DFT results

r2SCAN gives a Zn atom (bonded to 5 O; 3.45 Å from the defect) at an O vacancy holding one H (charge -1; as H on metal; the missing O was bonded to 2 In and 2 Ga; nearest metals Ga at 1.8 Å, Ga at 2.3 Å, In at 2.5 Å, Zn at 3.4 Å and In at 3.5 Å) in amorphous InGaZnO4 quenched at 270 K/ps (remark: not checked against measurements; a learned potential made the glass; the structure isn't a minimum in HSE06; it may ionize in a larger cell; metals trap two of the electrons, and in HSE06 such forms are almost never as stable as charge +1; includes a lasting rearrangement of the glass; without the cell's charged background, about 0.2 eV higher per unit of positive charge; with the core hole its sign may differ) an initial-state Zn 1s binding-energy shift (relative to its element's mean in the defect-free film) of -0.20 eV and an initial-state Zn 1s binding-energy shift (relative to the same atom without the defect) of -0.09 eV.